First-principles data

## insertion channel of the gas-phase SiCl<sub>2</sub> + ScBr<sub>3</sub> reaction leading to Sc(SiBrCl<sub>2</sub>)Br<sub>2</sub>
ωB97X-D3(BJ) results
distance between the Sc and Br atoms of the reacting bond in the first reactant: 2.41 angstrom
Mayer bond order in reactant 1 of the Sc–Br bond involved in the reaction: 1.12
Hirshfeld charge of Sc in the first reactant: 0.59 e

## O-covered TiN(111) (1 ML O in the sites the next N layer would occupy), 1/3 of the O carrying H, reaction O-H* + AlMe2(OiPr) → O-AlMe2* + iPrOH (AlMe2(OiPr) = isopropoxodimethylaluminium), 0.93 nm² supercell
r²SCAN+rVV10 results
remark: not checked against measurements
adsorbed-product state energy with respect to the isolated reactants: -2.59 eV
energy of the separated products relative to the separated reactants: -0.45 eV
overall reaction energy, separated reactants to separated products (annealed surface): -0.83 eV
reaction energy for desorption of the gaseous product: 2.14 eV

## monoclinic HfO<sub>2</sub> (P2<sub>1</sub>/c), As dopant on an O site, 3-coordinate O site, mean O–Hf bond length 2.08 Å, spin-only moments 1 μB (charge +2) and 0 μB (charge +1), charge +1 in a higher-lying local minimum
HISS results
remark: it has rearranged away from the named sites; one charge is never the lowest (negative U); this method missed its lab check
(2+/+) CTL above the VBM: 3.28 eV
(2+/+) CTL below the CBM: 3.30 eV

## amorphous In-Zn mixed oxide with a molar In-to-Zn ratio of 1:3, Zn atom (bonded to 4 O; to 5 O without the defect; 3.90 Å from the defect) at an O vacancy holding two H (charge +2; as one H on metal and a hydroxyl; the missing O was bonded to 1 In and 3 Zn; nearest metals Zn at 1.9 Å, Zn at 1.9 Å, In at 2.4 Å, Zn at 2.5 Å and Zn at 3.0 Å)
r2SCAN results
remark: such values missed their lab check; a learned potential made the glass; the sign means little, as η is near 1
⁶⁷Zn quadrupole coupling C_Q (eQV_zz/h): 17.9 MHz
asymmetry η<sub>Q</sub> of the quadrupole coupling tensor: 0.90

## β-Si3N4(0001) with 6.0 F and 6.0 NH per nm², C atom (in C2H6Al; bonded to 3 H and Al; one of 2 alike) of reacted AlMe3 (split into C2H6AlF (with F from the slab, with no bond to the surface) and CH3 (on Si)), θ = 0.67 nm⁻²
r²SCAN+rVV10 results
remark: other products may be lower
length of the C–H bond: 1.09 angstrom
length of the C–Al bond: 1.94 angstrom
vertical distance above the highest heavy atom of the adsorbate-free surface: 2.7 angstrom

## wurtzite BeO, vacant Be site, minimum-energy configuration at every charge state
HSE06 results
remark: not checked against measurements
ΔE^f (q = -2, E<sub>F</sub> = E<sub>v</sub>, hydrostatic, ΔV/V<sub>0</sub> = -1.5%): 113 meV
ΔE^f (q = -2, E<sub>F</sub> = E<sub>v</sub>, hydrostatic, ΔV/V<sub>0</sub> = +1.5%): -118 meV
ΔE<sub>form</sub> (-2% biaxial strain, (001) plane, q = -2, E<sub>F</sub> at VBM): 212 meV
ΔE<sub>form</sub> (+2% biaxial strain, (001) plane, q = -2, E<sub>F</sub> at VBM): -499 meV
formation energy at -1% strain under [100] uniaxial stress relative to the unstrained crystal, charge state -2, energetically most favourable orientation, Fermi level at the valence band maximum: 55 meV
formation energy at +1% strain under [100] uniaxial stress relative to the unstrained crystal, charge state -2, energetically most favourable orientation, Fermi level at the valence band maximum: -95 meV

## the aqueous conversion of [MoO2(H3SiO4)(OH)(H2O)2] (distorted octahedral, singlet, ligand bound by 1 O, protonated at O ×3) to [MoO2(H3SiO4)(OH)] (tetrahedral, singlet, ligand bound by 1 O, protonated at O ×3), balanced by liquid water; ligand, in any protonation state: silicate
PBE0-D3(BJ)/SMD//B3LYP-D4 with no outer waters results
remark: not checked against measurements
standard ΔG at 25 °C: -17.7 kJ mol⁻¹

## fcc Rh
r2SCAN results
remark: not checked against measurements
Sharvin conductance per unit area through the (001) plane: 2.38 ×10¹⁵ S/m²
Sharvin conductance per unit area through the (110) plane: 2.32 ×10¹⁵ S/m²
Sharvin conductance per unit area through the (111) plane: 2.22 ×10¹⁵ S/m²
orientation-averaged ballistic conductance per unit area: 2.33 ×10¹⁵ S/m²

## gas-phase reaction GaI3 → GaI2 + I
a collision-limit estimate on CCSD(T)//PBE0-D3(BJ) results
remark: not checked against measurements
log10 of the upper-bound first-order rate constant (s⁻¹) in the high-pressure limit at 200 °C: -12.8
log10 of the upper-bound first-order rate constant (s⁻¹) in the high-pressure limit at 300 °C: -7.5
log10 of the upper-bound first-order rate constant (s⁻¹) in the high-pressure limit at 400 °C: -3.8

## α-Al<sub>2</sub>O<sub>3</sub>, Ta dopant on an Al site, minimum-energy configuration at every charge state
HSE06 results
remark: not checked against measurements
(+/0) CTL above the VBM: 5.53 eV
pressure dependence of the (+1/0) level above E<sub>V</sub>, d(E<sub>T</sub> − E<sub>V</sub>)/dP: 7 meV/GPa
pressure dependence of the (+1/0) level depth below E<sub>C</sub>, d(E<sub>C</sub> − E<sub>T</sub>)/dP: 44 meV/GPa

## e + YI<sub>2</sub>(OH) → OH + YI<sub>2</sub>+ + 2e (dissociative ionization, gas phase)
B2GP-PLYP-D3(BJ)//ωB97X-D3(BJ) results
remark: not checked against measurements
minimum energy thermochemically required for the reaction at 0 K: 11.93 eV

## gas-phase reaction Zn(tBu)2 → ZnH(tBu) + Me2C=CH2
CCSD(T)//PBE0-D3(BJ) results
remark: not checked against measurements
ΔH‡_298K for a single step: 188.2 kJ mol⁻¹

## LiRhAl2 (Fm-3m), averaged over orientations, single crystal with fully diffuse surfaces
r²SCAN+SOC + a Boltzmann size-effect model results
remark: not checked against measurements; its bulk resistivity comes from a calculation that missed its lab check
ρ<sub>film</sub> (5 nm, 295 K): 16.7 μΩ-cm
ρ<sub>film</sub> (10 nm, 295 K): 12.8 μΩ-cm
ρ<sub>film</sub> (20 nm, 295 K): 10.7 μΩ-cm
ρ<sub>film</sub> (50 nm, 295 K): 9.43 μΩ-cm

## bare TiN(100) versus amorphous SiO<sub>2</sub> with 4.1 OH per nm², initial uptake of MoOCl4 with no inhibitor, 10 Pa precursor partial pressure
transition-state theory on rev-vdW-DF2//r²SCAN+rVV10 (no better than guessing on published processes) results
remark: this method missed its lab check on sticking probabilities; first steps on ideal surfaces, not a film's selectivity; one patch of a glass that a learned potential made; the slab has a lower form; this approach missed its lab check on selectivity; uptake on TiN(100) may be too high
lg of the uptake rate on TiN(100) relative to that on SiO<sub>2</sub>, at 250 °C: 2.3
lg of the uptake rate on TiN(100) relative to that on SiO<sub>2</sub>, at 400 °C: 2.9
lg of the uptake rate on TiN(100) relative to that on SiO<sub>2</sub>, at 550 °C: 3.2

## monoclinic ZrO<sub>2</sub>, space group P21/c, with Ca on 3.12% and Ta on 6.25% of cation sites, 0 GPa, Zr<sub>29</sub>Ta<sub>2</sub>CaO<sub>64</sub> quasirandom supercell, single configuration
r²SCAN+rVV10 results
remark: not checked against measurements
average high-frequency dielectric constant ε<sub>∞</sub>: 4.90

## electron-impact ion-pair formation from gas-phase BH<sub>3</sub>(CO) giving BH<sub>2</sub>(CO)⁺ and H⁻
ωB97M-V//ωB97X-D3(BJ) results
remark: not checked against measurements
minimum energy thermochemically required for the reaction at 0 K: 11.13 eV

## bare W(110), reaction SiH3(NiPr2) → SiH2(NiPr2)* + H* (SiH3(NiPr2) = (diisopropylamino)silane) at a full inhibitor layer of (dimethylamino)trimethylsilane (bound by SiMe3(NMe2) → SiC5H14N* + ½ H2; 2.0 per nm²), less one molecule per cell,, 1.48 nm² cell, gas at 10 Pa
transition-state theory on r²SCAN+rVV10 results
remark: not checked against measurements; assumes that the H is carried off; with estimated vibrations
log10 of the net turnover frequency in s⁻¹ at 150 °C, neglecting competing reactions: 4.3
log10 of the net turnover frequency in s⁻¹ at 250 °C, neglecting competing reactions: 4.3
log10 of the net turnover frequency in s⁻¹ at 350 °C, neglecting competing reactions: 4.3

## gas-phase dissociative ionization e⁻ + TiF3(NMe2) → TiF3⁺ + NMe2 + 2 e⁻
ωB97M-V//ωB97X-D3(BJ) results
remark: not checked against measurements
minimum energy thermochemically required for the reaction at 0 K: 12.48 eV

## Ru (P6<sub>3</sub>/mmc), [-12-10]-oriented step edge, as found on vicinal surfaces inclined toward (0001), on the (10-11) face, vicinal surface: (10-12), unreconstructed, step height: one layer, terrace width: 6.0 Å, terrace termination: short d<sub>12</sub>, edge termination: 2nd lowest PBEsol energy, min. CN: 7 (Ru)
RPBE on rescaled PBEsol geometries results
remark: such dipoles came out smaller than the few measured ones
dipole moment per step-edge period μ<sub>step</sub> (positive for a work function decrease): 0.192 D

## gaseous B, name: boron atom
ωB97M-V//ωB97X-D3(BJ) results
remark: not checked against measurements
adiabatic IE: 8.25 eV

## thermal atomic layer deposition of molybdenum from Mo(N(CH<sub>3</sub>)<sub>2</sub>)4 and HCHO on the Mo(110) surface, doses: 10 Pa for 2 s then 100 Pa for 10 s, with 5 s purges
a mean-field microkinetic model on optB88-vdW//rev-vdW-DF2 (worse than guessing on published processes) results
remark: this model missed its lab check; the model has no sink for the precursor's carbon, so any that stays limits growth; saturation is unsure, as dense layers rebuild the surface; no growth of Mo, with solid C favoured; that may be false, as this functional puts deposition too far uphill
net Mo growth per cycle at 100 °C: 0.00 atoms/nm²
net Mo growth per cycle at 200 °C: 0.00 atoms/nm²
net Mo growth per cycle at 300 °C: 0.00 atoms/nm²
net Mo growth per cycle at 400 °C: 0.00 atoms/nm²

## amorphous In-Zn mixed oxide with a molar In-to-Zn ratio of 1:1, O atom (bonded to 3 In and 2 Zn; 3.25 Å from the defect) at an O vacancy (charge 0; the missing O was bonded to 4 In; nearest metals In at 1.7 Å, In at 2.2 Å, In at 2.3 Å, In at 2.6 Å and Zn at 3.1 Å)
LAK on r²SCAN geometries results
remark: such values missed their lab check; a learned potential made the glass; includes a lasting rearrangement of the glass; the sign means little, as η is near 1
oxygen-17 quadrupolar coupling C_Q: 1.06 MHz

## gaseous SnCl3Br, name: bromotrichlorotin
ωB97M-V//ωB97X-D3(BJ) results
remark: not checked against measurements
IP_vert: 11.38 eV
adiabatic IE: 10.81 eV
E(neutral) − E(anion) with both at the neutral equilibrium geometry: 1.34 eV
adiabatic electron affinity: 2.50 eV
negative-ion vertical detachment energy: 3.67 eV

## gas-phase reaction Se(SiH3)Cl → SeCl + SiH3
PBE0-D3(BJ) results
d(Se-Si) to the leaving ligand in the reactant: 2.283 angstrom
cumulative Wiberg-Mayer bond order of the leaving ligand to the remaining fragment: 0.98
k<sub>rel</sub> (relaxed force constant) of the bond undergoing dissociation: 195 N/m
Q<sub>Bader</sub>(L), L = leaving ligand, reactant geometry: 0.64 e
D<sub>e</sub> to unrelaxed fragments: 309 kJ mol⁻¹